First-principles data

Task: estimate the HSE06 result for Zr3NiCu2Al3 (P-62m).
Answer: calculated band gap 0.00 eV

Task: estimate the MS-PBEl result for Pd5AuIn3 (P63/mcm).
Answer: density of states within about 0.4 eV of the Fermi level 0.353 states/eV per atom

Q: What does r²SCAN give for a La-on-Sr substitution in Sr₂Pt₃AgAl₄ (#115) (1 in 8)?
A: The lattice constant a is 4.442 Å, the lattice constant c is 10.21 Å, the mean distance from the doped site to its 16 nearest neighbours is 3.376 Å and the change in volume per atom is -0.207 %.

Q: What does HISS give for the (0001) ZrCu₃ surface (#194) (8.4 Å film)?
A: The work function is 4.11 eV.

Q: What does LDA give for a (001)-oriented film of Mn₂Zn₅ (about 10 Å thick ({11-23} on the underlying hexagonal axes), with Cr for the outermost Mn)?
A: The density of states within about 0.2 eV of the Fermi level is 0.592 states/eV per atom, the spin polarisation near the Fermi level is -20.77 % and the largest spin moment on one atom is 4.109 μB.

Task: estimate the r2SCAN+D3(BJ) result for a 2D form of titanium trichloride (TiCl₃) (#15) (1 layer).
Answer: largest spin moment on one atom 0.878 μB

Task: estimate the HISS+SOC result for a 2D form of ordered GaTe₀.₅S₀.₅ (#186) (1 layer) (remark: doubtful).
Answer: electron affinity 3.42 eV

Task: estimate the MACE-MPA-0 (machine-learned potential) result for the neutral La self-interstitial in La₄Cu₃S₄O₄ (#42) (30-atom cell, from the pure elements).
Answer: formation energy -1.89 eV